compound, symmetry, system, functional, remark, log₁₀(N_vac/N_host) for a trapped B fraction of 0.5 at T = 100 °C, log₁₀(N_vac/N_host) for a trapped B fraction of 0.5 at T = 400 °C, log₁₀(N_vac/N_host) for a trapped B fraction of 0.5 at T = 800 °C
Pt, Fm-3m, B trapped at a vacancy, r2SCAN, "not checked against measurements; run without spin, though r2SCAN would give the crystal moments", -3.7, -2.4, -1.9